Formula	Symmetry	experiment	Functional	Remark	Result
Ti2ZnGa5	Cmmm	-	r2SCAN	-	elastic Debye temperature 449.3 K
Sr2Ge	Fm-3m	-	HLE16	-	mean electron effective mass 0.94 m_e
Ge	Pbam	Ge (Fd-3m): thermal conductivity = 60 W/(m K) (bulk)	r2SCAN	-	lowest optical phonon at the zone centre (negative if imaginary) 53.64 cm⁻¹; mean lattice thermal conductivity at 300 K 23.58 W/(m K); mean lattice thermal conductivity at 300 K with a single isotope of each element 25.43 W/(m K)
BaPtTe	P6_3/mmc	-	PET-OMAD-S (machine-learned potential)	without LO-TO splitting	highest zone-center phonon frequency 153 cm-1